Calculated properties

## LiAgInTaTe4 (P222)
GGA-PBEsol results
density of states within about 0.2 eV of the Fermi energy: 0.556 states/eV per atom

## trigonal tantalum nitride Ta₂N (P-31m), -0.75% biaxial strain in the (0001) plane
r²SCAN results
volume: 13.2 Å³/atom

## monoclinic intermetallic AgIr₂Cu₂₁ (P2/m)
PET-OMat-S (machine-learned potential) results
volume: 12.4 Å³/atom

## rock-salt InTe, -2.4% uniaxial strain along [111]
r²SCAN results
density of states within about 0.2 eV of the Fermi energy: 0.473 states/eV per atom
avg. Fermi velocity v_F: 9.546 10⁵ m/s
energy relative to the unstrained structure: 2.358 meV/atom
stress along the uniaxial loading direction (positive for tension): -0.988 GPa

## rhombohedral titanium bismuth iron oxide TiBi₂FeO₆ (R-3), +3% biaxial strain in the (0001) plane
r²SCAN results
magnetic moment per atom: 0.40 μ_B/atom

## trigonal hafnium molybdenum selenide HfMo₂Se₈ (P-3m1)
OFR2 results
remark: doubtful: it includes the strain energy of another functional's geometry
formation energy: -0.31 eV atom⁻¹

## orthorhombic Ti₂PtSiGe (Immm)
GGA-PBEsol results
volume: 15.0 Å³/atom

## hexagonal yttrium silver silicide YAgSi (P-62m), on the lattice of LuAgSi
SCAN results
calculated energy gap: 0.00 eV

## cubic sodium actinium iron selenide NaAc₂FeSe₆ (Fm-3m)
r2SCAN+rVV10 results
volume: 24.7 Å³/atom

## Ag5Pd5Sn2 (Pmmm), Pmmm order with 33% unlike pairs
WC results
remark: doubtful: it includes the strain energy of another functional's geometry
configurational energy relative to the ordered Pmmm structure containing 67% unlike pairs: 8.941 meV/atom

## tetragonal intermetallic Ta₂CrOs (P4/mmm)
HISS results
remark: without LO-TO splitting
maximum zone-center phonon frequency (no LO-TO splitting): 321 1/cm

## tetragonal intermetallic Mg₃NbIr₄ (I4/mmm)
r²SCAN results
density ρ: 12.87 g/cc
mean nearest-neighbor separation: 2.682 Å
unit cell dimension a: 6.225 Å
unit cell dimension c: 12.45 Å